Simulation summary

At the DFT (PBEsol) level, Cs substituting for K in KNiPS4 (P42/mnm) (1 in 4) shows a lattice parameter a of 8.287 Å, a c of 11.06 Å, an average distance from the dopant site to its 8 nearest neighbors of 3.552 Å and a change in average atomic volume of 4.000 %.

According to r2SCAN meta-GGA, O substituting for P (site 1 of 2) in Al6P5N (P31m) (1 in 15) has a lattice parameter a of 6.370 Å, a c of 6.133 Å, an average distance from the dopant site to its 4 nearest neighbors of 2.179 Å and a change in average atomic volume of -2.123 %.